Compound & Space group & Theory & Computed widest gap near the Fermi level [eV] & Computed gap between filled and empty levels [eV] & experiment \\
\hline
hexagonal MoTe$_2$ & P$\bar{6}$m2, hexagonal & DFT-LDA & 0.851 & 0.851 & MoTe2 (P63/mmc): band gap = 1.04 eV (unstrained, layered flake in photodetector) \\